Compound & Symmetry & Functional & States at the Fermi level per eV per atom of its element (La 5d) & States at the Fermi level per eV per atom of its element (La 4f) & States at the Fermi level per eV per atom of its element (Ag 4d) & States at the Fermi level per eV per atom of its element (Sn 5s) & States at the Fermi level per eV per atom of its element (Sn 5p) \\
\hline
LaAg$_{3}$Sn$_{2}$ & C2/m, #12 & r2SCAN meta-GGA & 0.45 & 0.086 & 0.049 & 0.028 & 0.39 \\